Computed values

beta-zinc molybdate, element: O, site: O2 by BSE on r2SCAN => BSE core-exciton binding energy of the first O K-edge peak 1.0 eV, linear dichroism at the O 1s absorption edge 2.11 Mb
BiBO3 (P21/c), element: O, site: O3 by BSE on r2SCAN => BSE core-exciton binding energy of the first O K-edge peak -0.1 eV, linear dichroism at the O 1s absorption edge 2.24 Mb
Ga4SnO8 (C2/m, monoclinic), element: O, site: O3 by BSE on r2SCAN => BSE core-exciton binding energy of the first O K-edge peak -2.1 eV, linear dichroism at the O 1s absorption edge 1.07 Mb
Nd2HgO4 (C2/m), element: O, site: O4 by BSE on r2SCAN => BSE core-exciton binding energy of the first O K-edge peak 1.6 eV, linear dichroism at the O 1s absorption edge 5.91 Mb